1. SnInCs2Br6 (space group #123): r²SCAN+rVV10 mass density 4.32 g/cc, ΔE vs. competing phases 41 meV atom⁻¹, cohesive energy (E_coh) 3.03 eV/atom, total density of states (TDOS) at EF 0.05 per eV per atom
2. rubidium orthovanadate (space group #217): r2SCAN mass density 3.80 g/cc, ΔE vs. competing phases 86 meV atom⁻¹, cohesive energy (E_coh) 4.55 eV/atom
3. AlFe4V2Si (space group #166), spin-restricted: r2SCAN mass density 7.16 g/cc, cohesive energy (E_coh) 4.81 eV/atom, total density of states (TDOS) at EF 1.107 per eV per atom
4. Hg2BaSb2 (space group #164): r2SCAN mass density 7.89 g/cc, ΔE vs. competing phases 33 meV atom⁻¹, cohesive energy (E_coh) 2.12 eV/atom, total density of states (TDOS) at EF 0.12 per eV per atom
5. Pt2GdGe2 (space group #129): r2SCAN mass density 12.37 g/cc, ΔE vs. competing phases 15 meV atom⁻¹, cohesive energy (E_coh) 5.56 eV/atom, total density of states (TDOS) at EF 0.48 per eV per atom
6. Hg2Gd (space group #191): r²SCAN+rVV10 mass density 13.12 g/cc, ΔE vs. competing phases -38 meV atom⁻¹, cohesive energy (E_coh) 2.46 eV/atom, total density of states (TDOS) at EF 0.53 per eV per atom
7. Mn2CsAsS (space group #63): r2SCAN mass density 4.51 g/cc, ΔE vs. competing phases -39 meV atom⁻¹, cohesive energy (E_coh) 3.57 eV/atom
8. Li4RbBr5 (space group #82): r²SCAN+rVV10 mass density 3.02 g/cc, ΔE vs. competing phases 57 meV atom⁻¹, cohesive energy (E_coh) 3.20 eV/atom
9. AlVIr2 (space group #225): PBE mass density 13.61 g/cc, cohesive energy (E_coh) 6.44 eV/atom, total density of states (TDOS) at EF 1.11 per eV per atom
10. LiLuF4 (space group I41/a): r2SCAN mass density 6.24 g/cc, ΔE vs. competing phases -23 meV atom⁻¹, cohesive energy (E_coh) 5.58 eV/atom; vs experiment: density 6.186 g/cm³ (scheelite, 300 K)
11. In2BiTe2 (space group #166): r²SCAN+rVV10 mass density 6.34 g/cc, ΔE vs. competing phases 24 meV atom⁻¹, cohesive energy (E_coh) 2.90 eV/atom
12. Cr3O5 (space group #15): r²SCAN+U mass density 4.96 g/cc, ΔE vs. competing phases 11 meV atom⁻¹, total density of states (TDOS) at EF 0.14 per eV per atom